## tetragonal Ca2 N2 Ni1 in I4/mmm, point defect As_N, 1 of 12 replaced
GGA-PBEsol results
remark: doubtful: it relaxed to a cell whose proportions differ from the given one's by over 8%
computed gap between the highest occupied and lowest unoccupied levels: 0.000 eV

## orthorhombic As1 Ba2 Bi1 Cd1 in Cmc2_1, point defect C_As, 1 of 6 replaced
HSE06 results
computed gap between the highest occupied and lowest unoccupied levels: 0.000 eV

## GaSe in P-6m2, Li substituting for Se (site 1 of 2), 1 in 16
r2SCAN+D3(BJ) results
computed gap between the highest occupied and lowest unoccupied levels: 0.000 eV

## trigonal Al1 As1 In2 Sb2 in P3m1, point defect Si_Al (next to 4 Sb), with 12.5% silicon
HSE06 results
computed gap between the highest occupied and lowest unoccupied levels: 0.000 eV

## rhombohedral Ag3 Cu1 F8 in R-3m, neutral point defect Cu_Ag, 24-atom supercell
PBE0 results
computed gap between the highest occupied and lowest unoccupied levels: 0.000 eV
total spin moment ms of the cell: 0.000 μ_B
maximum local spin moment: 1.176 μ_B

## hexagonal Bi2 Ca1 In2 in P6_3/mmc
WC results
computed gap between the highest occupied and lowest unoccupied levels: 0.000 eV

## Ba2ZrTiO6 in Fm-3m, Sb substituting for Ti, 1 in 4
BEEF-vdW results
computed gap between the highest occupied and lowest unoccupied levels: 0.000 eV

## rock-salt CdS in Fm-3m, Er substituting for Cd, 1 in 16
GGA-PBEsol results
computed gap between the highest occupied and lowest unoccupied levels: 0.000 eV

## tetragonal As3 In6 P1 Sb2 in P-4m2, point defect Cd_In (next to 4 As), 1 of 12 replaced
HSE06 results
computed gap between the highest occupied and lowest unoccupied levels: 0.000 eV

## monoclinic As3 Ga1 In5 Sb3 in Cm, neutral point defect Ga_i, 36-atom supercell
HSE06 results
computed gap between the highest occupied and lowest unoccupied levels: 0.000 eV

## cubic Al1 Au1 Ti1 in F-43m, point defect Hg_Al, 1 of 8 replaced
HSE06 results
computed gap between the highest occupied and lowest unoccupied levels: 0.000 eV

## trigonal Mg2SiO4 (dimagnesium silicate) in P-3m1, point defect Sb_Si, 1 of 6 replaced
DD-r2SCANH results
computed gap between the highest occupied and lowest unoccupied levels: 3.496 eV
total spin moment ms of the cell: 1 μ_B
maximum local spin moment: 0.285 μ_B

## chalcopyrite zinc germanium diarsenide, point defect Ta_Zn, 1 of 8 replaced
r2SCANh results
computed gap between the highest occupied and lowest unoccupied levels: 0.000 eV

## CsRb2IrO4 in I-4m2
evGW0@r2SCAN results
computed gap between the highest occupied and lowest unoccupied levels: 2.500 eV

## monoclinic Ag2 Se1 Sn1 Te2 in Cm, point defect Cu_Ag, 1 of 12 replaced
rev-vdW-DF2 results
computed gap between the highest occupied and lowest unoccupied levels: 0.065 eV

## In4GaAs2Sb3 in I-4m2
HSE06 results
computed gap between the highest occupied and lowest unoccupied levels: 0.154 eV

## In8 S3 Se3 Te2, point defect N_Se (site 3 of 3) in a sheet, 1 of 6 replaced
HSE06 results
computed gap between the highest occupied and lowest unoccupied levels: 1.100 eV
total spin moment ms of the cell: 1 μ_B
maximum local spin moment: 0.672 μ_B

## trigonal Al4 In2 P5 Sb1 in P3m1, neutral point defect P_In (next to 4 P), 36-atom supercell
r²SCAN results
computed gap between the highest occupied and lowest unoccupied levels: 0.192 eV

## trigonal As2 Ga2 In1 P1 in P3m1, point defect Se_P (site 2 of 2), 1 of 8 replaced
GGA-PBEsol results
computed gap between the highest occupied and lowest unoccupied levels: 0.000 eV

## tetragonal Cd2 Hg1 S1 Te2 in I-4m2, point defect Br_S, 1 of 5 replaced
PBEsol+D3(BJ) results
computed gap between the highest occupied and lowest unoccupied levels: 0.000 eV

## BaSi2 in P4332
WC results
remark: doubtful: the k-points may have missed a band edge, or a crossing of bands
computed gap between the highest occupied and lowest unoccupied levels: 0.133 eV

## β-Ga2Se3 in Cc, Ca substituting for Ga (site 2 of 2), 1 in 20
r²SCAN results
computed gap between the highest occupied and lowest unoccupied levels: 0.507 eV

## TaNb3P4 in Cm, neutral Ta-on-Nb antisite (site 2 of 3), 24-atom cell
HSEsol results
computed gap between the highest occupied and lowest unoccupied levels: 0.021 eV

## Zr3N4 in R-3m, neutral Zr vacancy (6-fold site), 28-atom cell
DD-RSH-CAM results
computed gap between the highest occupied and lowest unoccupied levels: 0.000 eV
maximum local spin moment: 0.304 μ_B